First-principles data

Ag2In (Pnma), (001) surface, 13.2 Å film
functional: HISS
density of states within about 0.2 eV of the Fermi energy: 0.323 states/eV per atom

Sc2Ga3AlN6(010) slab (Cmmm, No. 65), 12.8 Å film
functional: sX-LDA
calculated bandgap energy: 1.18 eV

CoGa2 (Fddd, No. 70), Ni on the Co site (Ni_Co), 1 in 12
functional: hybrid DFT (HSE06)
density of states within about 0.4 eV of the Fermi energy: 0.330 states/eV per atom

HfSn3S2Se6 (P2/m, No. 10), Cl on the S site (Cl_S), 1 in 4
functional: r²SCAN+D3(BJ)
lattice parameter along the a axis: 6.608 Å
b lattice parameter: 3.784 Å
c-axis lattice parameter: 12.23 Å
mean dopant-site bond length (CN = 3): 2.785 Å
volume change per atom: 0.491 %

CsBeBr3 (Cmc2_1, No. 36)
functional: MACE-MPA-0 (machine-learned potential)
formation energy: -1.54 eV atom⁻¹

ordered AlP0.5As0.5 (C2/m, No. 12), neutral missing P atom (V_P), 32-atom cell, from the pure elements
functional: DFT (PBEsol)
E_form: 1.88 eV

RePtFe2 (C2/m)
functional: PET-OMat-S (machine-learned potential)
remark: not the ground state
GH: 111.9 GPa
E_Hill: 272.9 GPa
highest Gamma-point phonon wavenumber of the calculated cell: 271.9 cm-1
ΔH_mix relative to ReFe (Pmma) and PtFe (Pmma): 110.6 meV atom⁻¹
ν (Hill average): 0.220
longitudinal sound velocity vl (polycrystalline): 4.416 km s⁻¹

HfNi2Si2 (I4/mmm, No. 139), In on the Si site (In_Si), 1 in 10
functional: BEEF-vdW
density of states within about 0.4 eV of the Fermi energy: 0.586 states/eV per atom

In3Ga3S2Te4 (Cm, No. 8), Pb on the Ga site (Pb_Ga) (site 2 of 3), 1 in 9
functional: HSE06+D3(BJ)
calculated largest energy gap near the Fermi level: 0.923 eV
calculated highest occupied to lowest unoccupied eigenvalue gap: 0.000 eV

La2Au3AgSi4 (P-4m2, No. 115), neutral missing Si atom (V_Si) (site 2 of 3), 30-atom cell, from the pure elements
functional: DFT (PBEsol)
E_form: 0.51 eV

MoReSn2S8 (P-6m2, No. 187), Al on the Sn site (Al_Sn), 12.5% Al
functional: rVV10
density of states within about 0.4 eV of the Fermi energy: 0.276 states/eV per atom

Ca2Al2O5 (Ima2, No. 46), Ti on the Ca site (Ti_Ca), 1 in 8
functional: BEEF-vdW
M_tot per cell: 2.001 Bohr magnetons
maximum spin magnetic moment on a single atom: 1.598 Bohr magnetons

Cd2SPo (I-42d, No. 122)
functional: DFT (r2SCAN)
elastic modulus C33: 56.38 GPa
elastic modulus C44: 21.26 GPa
ν (Hill average): 0.362
longitudinal sound velocity vl (polycrystalline): 3.231 km s⁻¹
polycrystalline transverse sound velocity: 1.504 km s⁻¹
elastic Debye temperature θD: 160.2 K

Mg2SiO4 (Fd-3m, No. 227), Bi on the Mg site (Bi_Mg), 25% Bi
functional: DFT (LDA)
remark: doubtful
M_tot per cell: 0.240 Bohr magnetons
maximum spin magnetic moment on a single atom: 0.075 Bohr magnetons

Co3Pd2 (P3m1), Ag substituting for Pd (site 2 of 4), 8.33% Ag
functional: DFT (r2SCAN)
lattice parameter along the a axis: 2.643 Å
c-axis lattice parameter: 21.03 Å
mean dopant-site bond length (CN = 12): 2.708 Å
volume change per atom: 0.466 %

ZrPt3Se5Te3 (P3m1, No. 156), S on the Se site (S_Se) (site 5 of 5), 1 in 15
functional: hybrid DFT (HSE06)
density of states within about 0.4 eV of the Fermi energy: 0.256 states/eV per atom

Cu8Si(101) slab (I4/mmm, No. 139), 13.1 Å film
functional: DFT (PBEsol)
work function φ: 4.59 eV

ScBr3 (R-3), sheet, 1 layer
functional: DFT (LDA)
electron affinity χ: 4.58 eV

YFe2BSi (I4mm, No. 107), neutral Si-on-B antisite (Si_B), 25-atom cell
functional: hybrid DFT (HSE06)
density of states within about 0.4 eV of the Fermi energy: 0.391 states/eV per atom
spin polarization near EF: -13.43 %
M_tot per cell: 26.71 Bohr magnetons
maximum spin magnetic moment on a single atom: 2.939 Bohr magnetons

Y8As3Te4Se (R-3m, No. 166), neutral native Se interstitial (Se_i), 32-atom cell, from the pure elements
functional: DFT (r2SCAN)
E_form: 1.44 eV

Cr2Pd2C (R-3m), (10-11) surface, 4.8 Å film
functional: r²SCAN+rVV10
remark: doubtful: the run may have ended in a false, metastable or unconverged electronic or spin state
net spin moment: 0.92 Bohr magnetons per atom

Sc6BiO12 (R-3), neutral O vacancy (3-fold site), 38-atom cell
functional: DFT (r2SCAN)
density of states within about 0.4 eV of the Fermi energy: 0.000 states/eV per atom

Co3Ga (I4/mmm, No. 139)
functional: DFT (PBEsol)
net spin moment: 0.92 Bohr magnetons per atom

Ir5Rh4 (I4/mmm, No. 139)
functional: DFT (PBEsol)
B0: 348 GPa

Sc3HfZr2Ir6 (Cmmm, No. 65)
functional: DFT (r2SCAN)
density of states within about 0.4 eV of the Fermi energy: 0.533 states/eV per atom
ΔH_mix relative to ScHfIr2 (P4/mmm) and ScZrIr2 (P4/mmm): 1.666 meV atom⁻¹

Zr4N4At3I (Fmm2, No. 42)
functional: r²SCAN+rVV10
remark: doubtful: it includes the strain energy of another functional's geometry
formation energy: -1.73 eV atom⁻¹

Sr6MgAg(100) slab (I4/mmm, No. 139), 14.3 Å film
functional: DFT (r2SCAN)
density of states within about 0.2 eV of the Fermi energy: 1.152 states/eV per atom

ordered In0.5Al0.5N(010) slab (Pna2_1, No. 33), 16.6 Å film
functional: hybrid DFT (HSE06)
mean nearest-neighbour distance: 1.927 Å
distance between the top and bottom atomic planes of the slab: 15.19 Å
minimum interatomic distance: 1.779 Å

ScPtNiSn(110) slab (F-43m, No. 216), 4.5 Å film
functional: r²SCAN+rVV10
work function φ: 3.94 eV

CdZn3Se2Te2 (R3m, No. 160)
functional: PBEsol0
calculated largest energy gap near the Fermi level: 1.994 eV
calculated highest occupied to lowest unoccupied eigenvalue gap: 1.994 eV

Y6PtTe3S2 (C2/m, No. 12), Br on the Te site (Br_Te) (site 1 of 2), 1 in 12
functional: DFT (PBEsol)
substitution energy: 0.21 eV

In2Al2AsSb3 (P3m1), (11-20) surface, 6.6 Å film
functional: DFT (PBEsol)
electron affinity χ: 4.47 eV